DFT results

| compound | space group | system | theory | surface energy σ [J m-2] |
|---|---|---|---|---|
| MgSc3In2 | P4/mmm | (110) surface, 5.0 Å film | r2SCAN+rVV10 | 1.25 |